{"compound": "Lu2Zn2Al4SiGe", "space_group": "Amm2", "method": "PET-OMat-S (machine-learned potential)", "heat of formation [eV/atom]": -0.28}
{"compound": "cubic Sr2ZrPdO6", "space_group": "Fm-3m", "method": "r²SCAN", "heat of formation [eV/atom]": -2.62}
{"compound": "orthorhombic BaSrZnF6", "space_group": "Imm2", "method": "r²SCAN", "heat of formation [eV/atom]": -3.52}
{"compound": "tetragonal ZrNbSn", "space_group": "I4/mmm", "method": "MS0", "heat of formation [eV/atom]": -0.52}
{"compound": "orthorhombic In3P2As", "space_group": "Pmm2", "method": "PET-OMAD-S (machine-learned potential)", "heat of formation [eV/atom]": -0.20}
{"compound": "tetragonal AgAlS2 (silver aluminum sulfide)", "space_group": "P4_2/m", "method": "TPSS", "heat of formation [eV/atom]": -0.70}
{"compound": "orthorhombic Na2NiPd2Se4", "space_group": "Fmmm", "method": "WC", "remark": "doubtful: it includes the strain energy of another functional's geometry", "heat of formation [eV/atom]": -0.54}
{"compound": "tetragonal WPt2", "space_group": "I4/mmm", "method": "RPA@r2SCAN", "heat of formation [eV/atom]": -0.22}
{"compound": "tetragonal Ti2Ru3Al", "space_group": "P4/mmm", "method": "RPA@PBEsol", "remark": "doubtful: it includes the strain energy of another functional's geometry", "heat of formation [eV/atom]": -0.75}
{"compound": "tetragonal CuCd2AlS4", "space_group": "I-4", "method": "r2SCAN+D4", "heat of formation [eV/atom]": -0.94}
{"compound": "rhombohedral ZnHfO3", "space_group": "R3c", "method": "WC", "heat of formation [eV/atom]": -2.90}
{"compound": "rhombohedral KNa2Au3As2", "space_group": "R-3m", "method": "GGA-PBEsol", "heat of formation [eV/atom]": -0.40}
{"compound": "orthorhombic MoPt", "space_group": "Pmma", "method": "revTPSS", "remark": "doubtful: it includes the strain energy of another functional's geometry", "heat of formation [eV/atom]": -0.34}
{"compound": "orthorhombic ScAsO4 (scandium arsenate)", "space_group": "Pbcn", "method": "HSE", "heat of formation [eV/atom]": -2.29}
{"compound": "cubic LiMgZrAu", "space_group": "F-43m", "method": "r²SCAN", "heat of formation [eV/atom]": -0.45}
{"compound": "rhombohedral CdMn2SnO6", "space_group": "R3", "method": "GGA-PBEsol", "heat of formation [eV/atom]": -1.54}
{"compound": "tetragonal PdPtSn4", "space_group": "P4/mmm", "method": "mBEEF", "heat of formation [eV/atom]": -0.53}
{"compound": "CaPt3B2", "space_group": "P6/mmm", "method": "LDA", "heat of formation [eV/atom]": -0.59}
{"compound": "trigonal AuPt2", "space_group": "P-3m1", "method": "r2SCAN-L", "heat of formation [eV/atom]": 0.03}
{"compound": "trigonal Pt4ZrS5Se5", "space_group": "P3m1", "method": "r2SCAN+D3(BJ)", "heat of formation [eV/atom]": -0.72}
{"compound": "monoclinic ReWCr10", "space_group": "C2/m", "method": "LDA", "remark": "doubtful: it includes the strain energy of another functional's geometry", "heat of formation [eV/atom]": 0.19}
{"compound": "rhombohedral ordered Ga0.75Al1.25AsBi", "space_group": "R3m", "method": "PBEsol+D3(BJ)", "remark": "doubtful: it includes the strain energy of another functional's geometry", "heat of formation [eV/atom]": 0.00}
{"compound": "hexagonal SrZnSi", "space_group": "P6_3/mmc", "method": "GGA-PBEsol", "heat of formation [eV/atom]": -0.46}
{"compound": "Rb2HfBrI5", "space_group": "I4mm", "method": "r2SCAN+SOC", "heat of formation [eV/atom]": -1.62}